Calculated properties

## Ga2S3 in Imm2, orthorhombic, Sn incorporated on the Ga sublattice (SnGa), Δμ at the growth limit of lowest defect ΔHf
r²SCAN with HSE06 band edges results
formation energy at the VBM for charge state +1: -0.02 eV
formation energy at the VBM for charge state 0: 1.43 eV
formation energy at the VBM for charge state -1: 2.90 eV

## InGa2AlO6 in C2/c, monoclinic, (1 0 0)-oriented surface, terminated by Ga over O
r²SCAN results
specific surface energy: 1.24 J m-2